First-principles data

formula & space group & method & result \\
\hline
Nb$_{16}$SnSr$_{7}$O$_{32}$ & Cm, #8 & r2SCANh & calculated band gap in the presence of spin-orbit coupling 1.00 eV; ρ 6.08 g/cm3; energy relative to the most stable decomposition products 36 meV atom⁻¹ \\
β-tin selenide & Cmcm, #63 & the study of doping limits (r2SCAN+rVV10, against HSE06's band edges) & p-type doping limit above the VBM -0.54 eV \\